Computed values

Compound  Symmetry  Method  max. atomic moment [μ_B]  Magnetisation μ0M [T]  min(E_non-FM) − EFM [meV per magnetic atom]
FeTiSiO5  C2/c  r2SCAN+U  3.52  0.00  -7